Computed values

crystal & symmetry & case & method & result \\
\hline
trigonal TiSiC2 & P3m1, #156 & N substitutional on C (N_{C}) (site 2 of 6), site fraction 1/24 & r2SCAN+D3(BJ)-ATM & M_tot per cell 0.996 Bohr magnetons; largest local spin magnetic moment μ_spin 0.104 Bohr magnetons \\
eta-Ta2N3 & Pnma & - & MACE-MPA-0 (machine-learned potential) & V/N 10.0 Å³/atom \\